First-principles data

Q: What does DFT (PBE) give for ZrSiC2 (space group P3m1)?
A: The hole effective mass (harmonic mean over directions) is 0.635 mₑ, the Hill shear modulus is 29.45 GPa, the isotropic Young's modulus in the Voigt–Reuss–Hill (VRH) scheme is 83.20 GPa, the second-order elastic constant C11 is 269.2 GPa and the second-order elastic constant C12 is 90.97 GPa.

Q: What does DFT (r2SCAN) give for YScGaN3 (space group Imm2)?
A: The hole effective mass (harmonic mean over directions) is 0.500 mₑ.

Q: What does PBE+D3(BJ) give for MoWSe4 (space group P-3m1) (uniaxial strain ε = -1.2% along [11-20])?
A: The hole effective mass (harmonic mean over directions) is 0.968 mₑ, the E_strain is 1.752 meV/atom and the applied uniaxial stress (σ > 0 for tension) is -2.321 GPa.

Q: What does DFT (PBEsol) give for MgCdZn2O4 (space group P3m1) (+1.5% (0001) biaxial strain, out-of-plane dimension fixed)?
A: The hole effective mass (harmonic mean over directions) is 0.473 mₑ, the E_strain is 4.450 meV/atom and the average in-plane stress (tensile positive) is 3.762 GPa.